We ran r2SCAN+rVV10 on a surface O atom (bonded to H and Sn, and to Al of the adsorbate; donating an H bond to O; 0.1 Å above the adsorbate-free surface's top heavy atom) beside the adsorbed product of the step O-H* + AlMe3 → O-AlMe2* + CH4 on SnO2(110) (rutile), hydroxylated, with 4.7 terminal OH/nm² and 4.7 bridging OH/nm² (coverage 0.78 per nm²) (remark: the product may have lower forms) and found that its length of the O–H bond is 0.98 Å, its length of the O–Sn bond is 2.12 Å, its bond length between surface O and adsorbate Al is 1.89 Å and its length of the hydrogen bond donated to oxygen, measured between H and the acceptor is 2.09 Å.

When an O atom (bonded to H and O, and to Zr of the surface; donating an H bond to O) of intact adsorbed H2O2 on ZrO2(-111) (monoclinic, clean surface) (coverage 0.75 per nm²) is calculated with r2SCAN+rVV10 (remark: at best metastable, as a reacted form is lower), the length of the O–H bond is 1.05 Å, the r(O-O) is 1.45 Å, the distance from adsorbate O to the bonded surface Zr atom is 2.28 Å, the length of the hydrogen bond donated to oxygen, measured between H and the acceptor is 1.48 Å and the perpendicular height above the outermost heavy atom of the adsorbate-free substrate is 0.7 Å.